DFT results

compound	system	method	remark	result
Ga-Zn-O in the amorphous phase (Ga:Zn at. ratio 1:1)	O atom (neighbours Ga at 1.87 Å (which has 4 O), Ga at 1.90 Å (3 O), Zn at 2.05 Å (4 O); 2.06 Å from the defect) at an O vacancy (charge 0; the missing O was bonded to 2 Ga and 1 Zn; nearest metals Ga at 1.4 Å, Zn at 1.9 Å, Ga at 2.0 Å, Ga at 3.3 Å and Ga at 3.4 Å)	HSE06 on r2SCAN geometries	such values missed their lab check; a learned potential made the glass	¹⁷O C_Q 6.13 MHz; quadrupolar asymmetry 0.34
non-crystalline In–Ga–Zn oxide with [In]:[Ga]:[Zn] = 2:3:1	O atom (bonded to 2 In and 2 Ga; 2.89 Å from the defect) at interstitial H (charge +1; as a hydroxyl; nearest metals Ga at 2.4 Å, Ga at 2.5 Å, In at 2.7 Å, Ga at 2.9 Å and Ga at 3.0 Å)	HSE06 on r2SCAN geometries	such values missed their lab check; a learned potential made the glass	¹⁷O C_Q 3.22 MHz